Calculated properties

Formula; System; Theory; Remark; Shortest bond length C-H [Å]; Longest bond length C-H [Å]; Bond length C-N [Å]; Height above the adsorbate-free surface's top heavy atom [Å]
OH-terminated m-ZrO2(-111) (4.5 bridging OH nm⁻²); "C atom (in C6H18N3Ti; bonded to 3 H and N; one of 6 alike) of the adsorbed product of the step O-H* + Ti(NMe2)4 → O-Ti(NMe2)3* + HNMe2, coverage 0.75 per nm²"; r2SCAN+rVV10; the product may have lower forms; 1.09; 1.10; 1.46; 1.7